Calculated properties

Q: What does r2SCAN meta-GGA give for the (1 1 1) face of pyrochlore Tl₂Mn₂O₇?
A: The surface energy γ is 1.16 J/m2.

Q: What does r2SCAN+rVV10 give for the (101̄4) face of rhombohedral YAgS₂ (R3m, no. 160)?
A: The surface energy γ is 0.55 J/m2.